Simulation summary

## (111) elpasolite cesium sodium scandium chloride surface
band alignment (HSE06, as a correction to r2SCAN+rVV10) results
remark: about 1.4 eV more on a face of like energy
margin for making oxygen at pH 7 by HSE06: 1.45 eV

## Sr2CaTi3O9 (P4/mmm), (110) surface
band alignment (HSE06, as a correction to r2SCAN+rVV10) results
remark: about 1.5 eV less on a face of like energy; the crystal distorts in a learned potential
margin for making oxygen at pH 7 by HSE06: 1.92 eV

## AgCd2AlTe4 (I-42m), (110) surface
band alignment (HSE06, as a correction to r2SCAN+rVV10) results
remark: about 0.3 eV less on a face of like energy
margin for making oxygen at pH 7 by HSE06: 0.45 eV